DFT results

Compound	Symmetry	Case	Method	Remark	Result
clean (111) surface of rhodium	-	band of the rock of CH2 bonded to C and Zn (one mode per cell) at the reacting site after the step ZnEt2 → ZnEt* + Et*, supercell cross-section 1.0 nm²	DFT-PBEsol	such values missed their lab check in r2SCAN+rVV10; the product may have lower forms	wave number (harmonic) 590 1/cm
hexagonal La2O3	P-3m1	Zn on La's site, charge +1, spin 1, about Cs symmetry	r2SCAN on HSE06 geometries	a lower, rearranged state exists	sum of La atomic spin populations -0.03 electrons; sum of O atomic spin populations 2.03 electrons; sum of Zn atomic spin populations -0.01 electrons